DFT results

Task: estimate the r²SCAN+D3(BJ)-ATM result for the (11-20) surface of Y4N3 (space group R-3m) (5.2 Å film).
Answer: DOS within ~0.2 eV of EF 0.676 states/eV per atom

Task: estimate the DFT-PBEsol result for CaSc₂Zn₉(100) surface (space group C2/m, monoclinic) (slab thickness = 4.3 Å).
Answer: work function φ 3.9 eV